- Ca2LaAg2Ge2 (space group R-3m), (11-20) surface, 11.4 Å film: vdW-DF3-opt2 work function Φ 3.52 eV
- Ga3Nb5, (101) slab, roughly 11 Å in thickness, outermost Nb sites occupied by Ta: DFT-PBEsol average distance from each atom to its closest neighbor 2.640 Å, thickness excluding van der Waals radii 9.621 Å, minimum distance d_min from a substitution site to any atom in the rest of the slab 2.636 Å
- AgCuMg4(1 0 0) surface (space group I422), film 6.5 angstroms in thickness: DFT-PBEsol (remark: doubtful) density of states within about 0.2 eV of the Fermi energy 0.447 states/eV per atom
- Al4Ga3N7 (space group R-3m), zinc incorporated on the aluminum sublattice (Zn_Al) (site 2 of 2), x_Zn = 25%: PBEsol+U (remark: doubtful) M_tot per cell 0.000 μ_B, max. atomic spin moment ms 0.000 μ_B
- Pd3Pt3Pb14 (space group R3m): DFT-r2SCAN density of states within about 0.4 eV of the Fermi energy 0.483 states/eV per atom
- Ag8Sc (space group I4/mmm), neutral scandium interstitial (Sc_i), 27-atom simulation cell, Ag-rich chemical potentials: DFT-PBEsol formation energy 5.08 eV
- Ta5W(0 1 0) surface (space group Cmmm), film 13.8 angstroms in thickness: DFT-PBEsol density of states within about 0.2 eV of the Fermi energy 1.205 states/eV per atom
- CrN4V2W (space group P-6m2), oxygen incorporated on the nitrogen sublattice (O_N) (next to 3 V and 3 W), 1 out of 16: rMS-RPBEl (remark: doubtful: it includes the strain energy of another functional's geometry) substitution energy E_sub -0.06 eV